DFT results

## amorphous SiO$_2$ with 4.1×10¹⁴ OH/cm², reaction O-H* + GaCl3 → O-GaCl2* + HCl, A = 1.45 nm² per cell
r2SCAN+rVV10 results
remark: one patch of a glass that a learned potential made; the reference surface relaxed to a lower form; the slab has a lower form
d$_{TS}$(H–Cl) of the bond formed in the reaction: 1.42 Å
d$_{TS}$(Ga–O) of the bond formed in the reaction: 1.86 Å
O–H separation at the saddle point for the bond that breaks: 1.38 Å
Ga–Cl separation at the saddle point for the bond that breaks: 2.49 Å
lower limit of the transition-state imaginary frequency: 120 cm^-1
ZPE correction to E$_{TS}$ (reference: separated reactants): -0.09 eV